DFT results

dissociation step *CCCCC → *CCCC + *C on the (0001) facet of Ru by rev-vdW-DF2 (remark: not checked against measurements) → surface reaction energy ΔE, each adsorbate in its own cell -0.21 eV